HSE predicts that Cd substituting for Au in Y3Au2Al3 in P31m (1 in 6) has an average DOS within approximately ±0.4 eV of the Fermi level of 0.506 states/eV per atom.
MACE-MPA-0 (machine-learned potential) predicts that CeOBiS2 in P4/nmm, no. 129 has a formation energy from the elements of -1.8 eV per atom.
HISS predicts that the (100) surface of SrMgAg5 in I-4m2 (7.2 Å film) (remark: doubtful) has a WF of 3.9 eV.
PET-OMat-S (machine-learned potential) gives a neutral S vacancy defect (next to 2 Mo and 1 W) in a sheet of WMoS2Te2 (relative to the pure elements, supercell of 36 atoms) a formation enthalpy of 3.3 eV.
optB88-vdW+SOC gives UPS in P4/nmm, no. 129 an average DOS within approximately ±0.4 eV of the Fermi level of 1.401 states/eV per atom, a largest on-site spin moment of 1.240 Bohr magnetons and a magnitude of the largest atomic orbital magnetic moment of 1.614 Bohr magnetons. Experimentally, it has an ordered moment of 1.6 μB (ZrSiS type, for U).
HSE03 predicts that the (110) surface of La2AsTe in P4/mmm (15.6 Å film) has a theoretical energy gap of 0.0 eV.
GGA-PBEsol gives a (110) slab of half-Heusler YbPtSb (9.2-Å-thick slab) a surface energy of 1.0 J m⁻².
HSE predicts that Nb2VSe4 in C2/m (remark: not the ground state) has an average DOS within approximately ±0.2 eV of the Fermi level of 0.200 states/eV per atom, a spin polarisation near the Fermi level of 33.58 % and a largest on-site spin moment of 2.420 Bohr magnetons.